Calculated properties

According to DFT (LDA), GaAlS2Se [Cm, No. 8] has an E_f of -0.86 eV/atom. At the DFT-PBEsol level, Ta2O5 [Cmmm, No. 65] (under 1.5 GPa) (remark: without LO-TO splitting) shows a top zone-centre optical mode of 866 1/cm.